Simulation summary

## Ag1 Al4 (space group R-3m), uniaxial [11-20] strain of +1%
HSEsol results
remark: doubtful
electronic density of states near the Fermi level (within about 0.2 eV): 0.262 states/eV per atom